Calculated properties

According to a learned potential, in random cells that it relaxed and DFT didn't, tetragonal Zr3Si2As4 in No. 129 (pair: As Si) has a MLFF-predicted energy of ordering for MLFF-relaxed structures not relaxed in DFT of 90 meV/atom.
According to a learned potential, in random cells that it relaxed and DFT didn't, hexagonal YCoNi3B in No. 191 (pair: Co Ni) has a MLFF-predicted energy of ordering for MLFF-relaxed structures not relaxed in DFT of -27 meV/atom.
According to a learned potential, in random cells that it relaxed and DFT didn't, tetragonal YZrGa4 in No. 119 (pair: Y Zr) has a MLFF-predicted energy of ordering for MLFF-relaxed structures not relaxed in DFT of -2 meV/atom.